DFT results

YCl$_3$ (space group P6$_3$/m)
functional: HSE
calculated smallest direct gap: 5.395 eV

LiScHf$_2$O$_6$ (space group R3), fixed LiScPb$_2$O$_6$ cell
functional: evGW@r2SCAN
calculated smallest direct gap: 7.762 eV

CaS2C2O6F6 (space group R-3), -1.2% biaxial strain in the (0001) plane
functional: r2SCAN+D3(BJ)
calculated smallest direct gap: 7.731 eV

BeCu2SiTe4 (space group I-42m)
functional: SCAN0
calculated smallest direct gap: 1.919 eV